{"formula": "Pb4SnTe5(11-20)", "sg": "R-3m", "case": "9.1 Å film", "xc": "rSCAN", "remark": "doubtful: it includes the strain energy of another functional's geometry", "γ_surf [J/m2]": 0.26}
{"formula": "trigonal tellurium(0001)", "sg": "P3121", "case": "8.0 Å film", "xc": "CHGNet 0.3.0+D3(BJ) (machine-learned potential)", "γ_surf [J/m2]": 0.19}
{"formula": "beta-tin(001)", "sg": "I41/amd", "case": "11.1 Å film", "experiment": "Sn (I41/amd): mean surface energy 0.685 J/m² (at the melting point)", "xc": "PBEsol", "γ_surf [J/m2]": 0.56}
{"formula": "WGeSi(110)", "sg": "I4mm", "case": "11.5 Å film", "xc": "PET-OMat-S (machine-learned potential)", "γ_surf [J/m2]": 1.70}
{"formula": "GeCu2O4(101)", "sg": "I-42m", "case": "4.1 Å film", "xc": "BLYP", "remark": "doubtful: it includes the strain energy of another functional's geometry", "γ_surf [J/m2]": 0.40}
{"formula": "CuPt-ordered InAlP2", "sg": "R3m", "case": "(11-20) surface, 10.0 Å film", "xc": "PET-MAD-S 1.6 (machine-learned potential)", "γ_surf [J/m2]": 0.81}
{"formula": "calcium zirconium sulfide (CaZrS3)", "sg": "Pnma", "case": "(010) facet, 3.7 Å film", "xc": "r2SCAN+D3(BJ)", "remark": "doubtful: it includes the strain energy of another functional's geometry", "γ_surf [J/m2]": 0.57}
{"formula": "rutile hafnium dioxide(001)", "case": "8.0 Å film", "xc": "MACE-MPA-0 (machine-learned potential)", "γ_surf [J/m2]": 2.04}
{"formula": "Ta2Mo3(010)", "sg": "Fmmm", "case": "9.2 Å film", "xc": "r²SCAN", "remark": "doubtful: it includes the strain energy of another functional's geometry", "γ_surf [J/m2]": 2.78}
{"formula": "alpha-quartz germanium oxide(0001)", "case": "11.3 Å film", "xc": "PBE", "remark": "doubtful: it includes the strain energy of another functional's geometry", "γ_surf [J/m2]": 1.10}
{"formula": "GaAl2As3(100)", "sg": "I-4m2", "case": "6.0 Å film", "xc": "PBEsol", "γ_surf [J/m2]": 0.82}
{"formula": "Ag2NiSn(100)", "sg": "P4/nmm", "case": "6.3 Å film", "xc": "PET-OMat-S (machine-learned potential)", "γ_surf [J/m2]": 0.85}
{"formula": "α-zirconium monosilicide(100)", "case": "6.9 Å film", "xc": "PET-MAD-S 1.6 (machine-learned potential)", "γ_surf [J/m2]": 2.57}
{"formula": "B2 CoGa(110)", "case": "12.2 Å film", "xc": "PBEsol", "remark": "doubtful: it includes the strain energy of another functional's geometry", "γ_surf [J/m2]": 1.76}
{"formula": "ordered Ga0.5Al0.5P(11-20)", "sg": "R3m", "case": "5.8 Å film", "xc": "PBE", "remark": "doubtful: it includes the strain energy of another functional's geometry", "γ_surf [J/m2]": 0.89}
{"formula": "Ca3BN3(110)", "sg": "P4/mmm", "case": "5.1 Å film", "xc": "PBE", "γ_surf [J/m2]": 0.58}
{"formula": "ordered Cd0.5Hg0.5Te(11-20)", "sg": "P3m1", "case": "9.2 Å film", "xc": "PET-MAD-S 1.6 (machine-learned potential)", "γ_surf [J/m2]": 0.21}
{"formula": "Ta2O5", "sg": "Cmmm", "case": "(010) surface, 13.0 Å film", "xc": "PBEsol", "γ_surf [J/m2]": 0.75}
{"formula": "VReSi4(100)", "sg": "C2/m", "case": "19.1 Å film", "xc": "PBE", "remark": "doubtful: it includes the strain energy of another functional's geometry", "γ_surf [J/m2]": 2.45}
{"formula": "HgMg2SeTe2(100)", "sg": "Imm2", "case": "4.5 Å film", "xc": "PBEsol", "γ_surf [J/m2]": 0.26}
{"formula": "rhombohedral aluminium carbide(11-20)", "sg": "R-3m", "case": "6.7 Å film", "xc": "r2SCAN+D3(BJ)", "remark": "doubtful: it includes the strain energy of another functional's geometry", "γ_surf [J/m2]": 2.24}
{"formula": "ordered W0.6Mo0.4(001)", "sg": "C2/m", "case": "5.0 Å film", "xc": "EAM (force field)", "γ_surf [J/m2]": 2.56}
{"formula": "NiAs-type vanadium phosphide(10-10)", "sg": "P63/mmc", "case": "13.6 Å film", "xc": "MS2", "remark": "doubtful: it includes the strain energy of another functional's geometry", "γ_surf [J/m2]": 1.86}
{"formula": "wurtzite ZnS", "sg": "P63mc", "case": "(11-20) surface, 7.6 Å film", "xc": "PBEsol", "γ_surf [J/m2]": 0.48}